DFT results

| Crystal | Symmetry | Case | Theory | Mean outward relaxation of the nearest neighbours around the defect [angstrom] | Largest displacement of a host atom [angstrom] |
|---|---|---|---|---|---|
| ordered Si$_{0.5}$Ge$_{0.5}$ | R3, no. 146 | neutral germanium vacancy defect (VGe) (next to 2 Ge and 2 Si), periodic cell with 32 atoms | r2SCAN | -0.424 | 1.080 |
| Al$_{7}$P$_{3}$As$_{4}$ | P1, no. 1 | neutral aluminum vacancy defect (VAl) (site 6 of 7), periodic cell with 28 atoms | r2SCAN | -0.017 | 0.117 |